Calculated properties

isolated V⁰–Co⁰ atom pair, lowest-energy state found, zero impact parameter, as a function of c.m. collision energy / scalar-relativistic CCSD(T) (remark: not checked against measurements; less sure, as one determinant describes the pair poorly) / minimum approach distance at an energy of 1 eV 1.502 angstrom / minimum approach distance at an energy of 3 eV 1.413 angstrom / minimum approach distance at an energy of 3000 eV 0.3497 angstrom
isolated Os⁰–Hg⁰ atom pair, lowest-energy state found, zero impact parameter, as a function of c.m. collision energy / scalar-relativistic LDA (remark: not checked against measurements; lacks spin-orbit coupling, which matters here) / minimum approach distance at an energy of 1 eV 2.134 angstrom / minimum approach distance at an energy of 3 eV 1.998 angstrom / minimum approach distance at an energy of 10 eV 1.791 angstrom / minimum approach distance at an energy of 30 eV 1.548 angstrom / minimum approach distance at an energy of 100 eV 1.268 angstrom
isolated Lu⁰–Pb⁰ atom pair, lowest-energy state found, zero impact parameter, as a function of c.m. collision energy / scalar-relativistic Hartree-Fock (remark: not checked against measurements; lacks spin-orbit coupling, which matters here) / minimum approach distance at an energy of 1 eV 2.343 angstrom / minimum approach distance at an energy of 3 eV 2.198 angstrom / minimum approach distance at an energy of 10 eV 1.910 angstrom / minimum approach distance at an energy of 30 eV 1.609 angstrom / minimum approach distance at an energy of 100 eV 1.291 angstrom
isolated Ti⁰–Bi⁰ atom pair, lowest-energy state found, zero impact parameter, as a function of c.m. collision energy / scalar-relativistic CCSD(T) (remark: not checked against measurements; lacks spin-orbit coupling, which matters here; a point of its curve is missing) / minimum approach distance at an energy of 3 eV 1.940 angstrom / minimum approach distance at an energy of 10 eV 1.731 angstrom
isolated Lu⁰–Ta⁰ atom pair, lowest-energy state found, zero impact parameter, as a function of c.m. collision energy / scalar-relativistic r²SCAN (remark: not checked against measurements; lacks spin-orbit coupling, which matters here) / minimum approach distance at an energy of 1 eV 1.918 angstrom / minimum approach distance at an energy of 3 eV 1.821 angstrom / minimum approach distance at an energy of 10 eV 1.639 angstrom / minimum approach distance at an energy of 30 eV 1.436 angstrom / minimum approach distance at an energy of 100 eV 1.187 angstrom